Simulation summary

We ran r²SCAN+rVV10 on PbZr4S7 [R-3m] and found that its energy of formation is -1.62 eV per atom.
We ran r²SCAN+rVV10 on CsGa6Sb7 [P21] and found that its energy of formation is -0.26 eV per atom.
We ran DFT-r2SCAN on MgTaVCoIr2Sb3 [Cm] and found that its energy of formation is -0.50 eV per atom.
When CsZnAl2As3 [P42/mmc] is calculated with DFT-r2SCAN, the energy of formation is -0.59 eV per atom.
When Ag2CdGeO4 [Pmn21] is calculated with DFT-r2SCAN, the energy of formation is -1.04 eV per atom.
When ReB [P63/mmc] is calculated with DFT-r2SCAN, the energy of formation is -0.23 eV per atom.
When Li5HfTa6O12F3 [P-6c2] is calculated with DFT-r2SCAN, the energy of formation is -2.71 eV per atom.
We ran DFT-r2SCAN on In2Mo6Se7 [R3] and found that its energy of formation is -0.51 eV per atom.
When Sc2SnS5 [Imm2] is calculated with DFT-r2SCAN, the energy of formation is -1.51 eV per atom.
We ran DFT-r2SCAN on Cs3VSe4 [Pnma] and found that its energy of formation is -1.33 eV per atom.
When ZrO(SeO3) [P21/m] is calculated with r²SCAN+D4, the energy of formation is -2.25 eV per atom.
We ran DFT-HSE06 on SrBi2O4 [C2/m] and found that its energy of formation is -1.69 eV per atom.
When MgBeSi2C3 [P63/mmc] is calculated with r²SCANh, the energy of formation is -0.15 eV per atom.
We ran r²SCAN+rVV10 on Bi2Sb [I4/mmm] and found that its energy of formation is 0.04 eV per atom.
When MnCo2Ga4 [P4/mmm] is calculated with DFT-r2SCAN, the energy of formation is -0.19 eV per atom.
When Mg2BeC [R3m] is calculated with DFT-r2SCAN, the energy of formation is 0.07 eV per atom.
When Rb6SnI8 [R-3] is calculated with r²SCAN+rVV10, the energy of formation is -1.46 eV per atom.
When TlInF6 [P1] is calculated with DFT-r2SCAN, the energy of formation is -2.38 eV per atom.
We ran DFT-r2SCAN on K2Na2O [P63/mmc] (non-spin-polarized) and found that its energy of formation is -0.40 eV per atom.
We ran DFT-HSE06 on SrGe2O5 [Pbam] and found that its energy of formation is -2.08 eV per atom.
We ran DFT-r2SCAN on Ba3GaN3H2 [P21] and found that its energy of formation is -0.69 eV per atom.
When Ta3Mo3N4 [Amm2] is calculated with DFT-r2SCAN, the energy of formation is -0.87 eV per atom.
When Ti4SiN2 [Cmcm] is calculated with DFT-r2SCAN, the energy of formation is -1.44 eV per atom.
We ran DFT-r2SCAN on Ta4Be2C5 [P-3m1] and found that its energy of formation is -0.55 eV per atom.